DFT results

The (110) surface of Pt2NiAg [P4/mmm] (7.7 Å film) was studied in DFT (r2SCAN), where its magnetic moment per atom equals 0.38 μ_B/atom.

Within r²SCAN+rVV10, a free-standing 2D crystal of cobalt(III) chloride [C2/m] (3L) is found to have a mean NN distance of 2.238 Å, a z_max − z_min of the atomic positions of 13.83 Å and a mean interlayer d-spacing of 5.649 Å.

Within hybrid DFT (HSE06), the (11-20) surface of NaGeP [P63mc] (7.2 Å film) is found to have a surface energy σ of 0.74 J m⁻².

An indium substitutional on aluminum in 2H-cuprous aluminate [P63/mmc] (1 out of 18) was studied in HISS, where its calculated largest gap near EF equals 4.362 eV and its calculated highest occupied to lowest unoccupied eigenvalue gap equals 4.362 eV.

Mg4SnSe3Te2 [Cm] was studied in HSE03, where its median energy of optical excitations equals 4.262 eV.

FeRbS2 [C2/c] was studied in DFT-PBEsol, where its calculated VBM–CBM gap equals 0.00 eV.

A manganese substitutional on ruthenium in RhRuCaC2 [I-4m2] (1 out of 5) was studied in DFT (r2SCAN), where its unit-cell parameter a equals 3.712 Å, its cell length c equals 10.08 Å, its mean dopant–neighbour distance over the 4 closest atoms equals 1.919 Å and its volume change per atom equals -1.075 %.

A (100) film of SrPd2Sb2 (about 14 Å thick, with Cu for the outermost Pd) was studied in DFT-PBEsol, where its calculated VBM–CBM gap equals 0.00 eV.

Within DFT-PBEsol, a titanium substitutional on scandium in Zr3Sc2N4 [P-3m1] (1 out of 8) is found to have a mean density of states in a window of roughly ±0.4 eV centred on EF of 0.407 states/eV per atom, an electron spin polarization in an energy window around EF of -2.84 % and a largest on-site spin moment of 0.064 Bohr magnetons.

Within DFT (r2SCAN), TaNbMoAl9 [Fmm2] is found to have a mean density of states in a window of roughly ±0.4 eV centred on EF of 0.294 states/eV per atom.

The (110) surface of GaZnIr2 [P4/mmm] (film thickness 12.7 Å) was studied in WC (remark: doubtful), where its mean density of states in a window of roughly ±0.2 eV centred on EF equals 0.615 states/eV per atom.

Bi2AuRb2Cs3 [R-3m] was studied in hybrid DFT (HSE06), where its bulk modulus equals 13 GPa.

Within MACE-MPA-0 (machine-learned potential), Ag2KCs3As2 [Pm] is found to have a Hill-averaged shear modulus GH of 6.73 GPa, a Hill Young's modulus EH of 17.63 GPa, a VRH Poisson's ratio of 0.310, a polycrystalline longitudinal elastic wave velocity vl of 2.312 km s⁻¹, a transverse acoustic velocity vT in polycrystalline form of 1.212 km s⁻¹ and an elastic Debye temperature θD of 121.8 K.

Within DFT (LDA), Ag6SbAsO8 [P23] is found to have a volume per atom of 14.0 Å^3/atom.

A neutral hydrogen monovacancy in HgC4N2H4Br2 [C2/m] (26 atoms/cell) was studied in TASK, where its total magnetization of the cell equals 0.998 Bohr magnetons and its largest on-site spin moment equals 0.480 Bohr magnetons.

Pt5Ir4 [I4/mmm] was studied in HSE12s, where its mean density of states in a window of roughly ±0.2 eV centred on EF equals 1.114 states/eV per atom.

Neutral zinc on the aluminum site (site 2 of 2) in Al2ZnW [I-4m2] (36 atoms/cell) was studied in DFT (r2SCAN), where its mean density of states in a window of roughly ±0.4 eV centred on EF equals 0.205 states/eV per atom.

The (010) surface of InHg2AgS4 [Cm] (film thickness 10.3 Å) was studied in MS-PBEl (remark: doubtful: it includes the strain energy of another functional's geometry), where its surface energy σ equals 0.11 J m⁻².

Within DFT-PBEsol, an indium substitutional on manganese in MnK2Cl4Br2 [I4/mmm] (1 out of 4) is found to have a substitution energy E_sub of 0.59 eV.

Within r²SCAN+SOC, the (110) surface of ZrHf2Mg [P4mm] (film thickness 4.4 Å) is found to have a mean density of states in a window of roughly ±0.2 eV centred on EF of 1.078 states/eV per atom.

Within DFT (r2SCAN), a neutral carbon monovacancy (site 2 of 3) in Ge4Si5C3 [P3m1] (36 atoms/cell) (remark: doubtful: the result may have an error that comes from the set-up or the analysis) is found to have an average outward displacement of the defect's nearest neighbors of 0.339 Å.

The (100) surface of TaZr2Si2 [P4/mbm] (film thickness 17.1 Å) was studied in DFT-PBEsol, where its surface energy σ equals 2.81 J m⁻².

Within DFT (r2SCAN), neutral copper on the gallium site (4-fold site) in Ga3Cu8Ca3 [P-1] (28 atoms/cell) is found to have an average outward displacement of the defect's nearest neighbors of -0.022 Å and a displacement d_max of the most displaced host atom of 0.072 Å.

MnCr2Co6Ge3 [C2/m] was studied in DFT-PBEsol, where its volume per atom equals 11.5 Å^3/atom.

A neutral gallium monovacancy (site 6 of 6) in Ga6InP7 [R3m] (relative to the pure elements, supercell of 42 atoms) was studied in DFT-PBEsol (remark: doubtful), where its defect formation energy equals 4.29 eV.

The (110) surface of ZnSc2Mg [P4/mmm] (film thickness 7.0 Å) was studied in hybrid DFT (HSE06) (remark: doubtful: it includes the strain energy of another functional's geometry), where its surface energy σ equals 1.26 J m⁻².

Ti4CoSn [P4/mcc] was studied in PET-OMat-S (machine-learned potential), where its E_form equals -0.18 eV per atom.

The (110) surface of GaAg2Y8 [C2/m] (film thickness 9.8 Å) was studied in SCAN+rVV10, where its E_vac − EF equals 3.07 eV.

W2SeTe3 [Cm] was studied in r²SCAN+SOC, where its electron effective mass m* equals 0.53 m0.

A bromine substitutional on selenium (next to 1 Cu and 3 Mn) in MnCuNaSe2 [Cm] (1 out of 12) was studied in DFT (r2SCAN), where its calculated largest gap near EF equals 0.556 eV and its calculated highest occupied to lowest unoccupied eigenvalue gap equals 0.556 eV.

A neutral N interstitial in Ba3CaIr2O9 [P-3m1] (30-atom cell) was studied in BEEF-vdW, where its mean density of states in a window of roughly ±0.4 eV centred on EF equals 0.374 states/eV per atom, its electron spin polarization in an energy window around EF equals -16.05 %, its total magnetization of the cell equals 6.883 Bohr magnetons and its largest on-site spin moment equals 1.231 Bohr magnetons.

Within HSEsol, a free-standing 2D crystal of CuP2BiSe6 [R-3] (2L) is found to have an IP of 6.04 eV.